H₂ adsorbed on Mo(321) with a precoverage of 1.8 C₆H₆ nm⁻², periodic surface cell of 1.67 square nanometres
functional: RPBE//rev-vdW-DF2
remark: the same calculation in rev-vdW-DF2 missed its lab check on clean surfaces; it may split as it lands; the clean surface's cell may differ in width
ΔΔE_ads vs. clean surface (positive = weaker binding): 0.24 eV

Ru(cymene)(tmm) adsorbed on Ru(0001) precovered with 1.9 tmm per nm², 1.59 nm² cell, cymene: p-cymene, tmm: trimethylenemethane
functional: RPBE//rev-vdW-DF2
remark: the same calculation in rev-vdW-DF2 missed its lab check on clean surfaces; it binds differently on the clean surface
ΔΔE_ads vs. clean surface (positive = weaker binding): -0.39 eV

RhCl(PF₃)₂ adsorbed on Rh(111) with a precoverage of 7.6 CO nm⁻², periodic surface cell of 1.57 square nanometres
functional: r2SCAN+rVV10//rev-vdW-DF2
remark: the same calculation in rev-vdW-DF2 missed its lab check on clean surfaces; it may split as it lands; the slab's lower magnetic state isn't used
ΔΔE_ads vs. clean surface (positive = weaker binding): 0.74 eV

CH₃CH₂O(ads) on Ir(111) precovered with cyclopentadienyl (Cp) groups at 1.9 per nm², periodic surface cell of 1.61 square nanometres
functional: optB88-vdW//rev-vdW-DF2
remark: the same calculation in rev-vdW-DF2 missed its lab check on clean surfaces; the layer has a lower arrangement that the search missed; the clean surface's cell may differ in width
ΔΔE_ads vs. clean surface (positive = weaker binding): 0.03 eV